Within ωB97M-V/SMD//B3LYP-D4 with no outer waters, aqueous [Au(NH3)4]³⁺ (square planar, singlet) is found to have a Wiberg bond order from Au to ammonia of 0.43.